{"compound": "crystalline InF3", "space_group": "R-3c", "system": "etch reaction InF3(s) + 2 Hhfac(g) → InF(hfac)2(g) + 2 HF(g)", "method": "HSE06-D3(BJ)//r2SCAN+rVV10", "remark": "only r2SCAN+rVV10 has a lab check's verdict", "overall ΔE per removed atom [eV]": 2.04}
{"compound": "substitutional Co on Ti sites at the (011) twin boundary of C54-TiSi2", "system": "one solute atom per 1.13 nm², with a the shortest axis and c the longest", "method": "RPBE", "remark": "not checked against measurements", "lowest segregation energy, referenced to a substitutional site in bulk TiSi2 (negative values favour segregation) [eV]": 0.03}
{"compound": "reaction MoCl3Br(g) + e⁻ → MoCl2Br⁻(g) + Cl(g)", "method": "PBE0-D3(BJ)//ωB97X-D3(BJ)", "remark": "not checked against measurements", "minimum energy thermochemically required for the reaction at 0 K [eV]": 0.96}
{"compound": "2×1 reconstruction of the clean Si(001) surface", "system": "reaction BCl3(g) → BCl2* + Cl* (dissociative adsorption; the two halves go to neighbouring atoms of two dimers in one row) at whichever two nearby dimer atoms give the lowest path (bare Si and bare Si), 2.36 nm² cell", "method": "RPBE//r2SCAN+rVV10", "remark": "not checked against measurements", "reactant adsorption energy (negative if bound) [eV]": -0.32, "reaction energy ΔE, separated reactants → product, at the most favorable site found [eV]": -1.51}
{"compound": "an O vacancy near the interface of SiO2 on the polar faces of 4H-SiC", "system": "3.1 Å into the amorphous SiO2 from interface 1, the Si face, (0001), of 4H-SiC against SiO2, total charge 0, reaction: Si-Si + H2O → Si-OH + H-Si", "method": "r2SCAN", "remark": "one path at one site in one model; not checked against measurements", "initial-state energy, E_IS, with the lone neutral site and H2O in the gas phase as the energy zero [eV]": -0.17, "formation energy of the final state from the neutral site and gas-phase H2O [eV]": -1.06}
{"compound": "bare GaSb(110)", "system": "reaction N (adatom) + Sb (top layer) → N (top layer) + Sb (adatom) (an adatom's exchange into the top layer), 1.58 nm² cell", "method": "transition-state theory on r2SCAN+rVV10", "remark": "not checked against measurements; other bonds change too", "common logarithm of the reaction rate constant over the barrier (s⁻¹) at T = 400 °C": 8.2, "common logarithm of the reaction rate constant over the barrier (s⁻¹) at T = 550 °C": 8.9, "common logarithm of the reaction rate constant over the barrier (s⁻¹) at T = 700 °C": 9.4}
{"compound": "gas-phase dissociative ionization e⁻ + Ni(MeCp)(allyl) → Ni(allyl)⁺ + MeCp + 2 e⁻", "method": "r2SCAN-D4//ωB97X-D3(BJ)", "remark": "not checked against measurements", "minimum energy thermochemically required for the reaction at 0 K [eV]": 10.76}
{"compound": "NiSi", "space_group": "Pnma", "system": "randomly placed interstitial C atoms, 6.2 per 100 lattice sites, begun on the site that a learned potential chose", "method": "PBEsol", "remark": "the interstitials may not be on their most stable site; many defects may have changed form on relaxing; a cell changed shape, which a film might not allow", "typical C–C NN distance [Å]": 3.05, "typical distance d(C–Ni) to the closest Ni atom [Å]": 1.99, "typical distance d(C–Si) to the closest Si atom [Å]": 1.88, "typical Ni–Ni NN distance [Å]": 2.56, "typical distance d(Ni–Si) to the closest Si atom [Å]": 2.26, "typical Si–Si NN distance [Å]": 2.63}